First-principles data

bare (100)-oriented copper surface, ordered monolayer of the thiol C11H24OS (R-SH → RS* + ½ H2, R = 11-hydroxyundecyl), grafting density 4.51 molecules/nm², 2 per simulation cell / rev-vdW-DF2 (remark: this kind of calculation missed its lab check; without the metal adatoms that real thiolates bind; such tilts were far too large) / average chain tilt angle with respect to the surface normal 35.5 °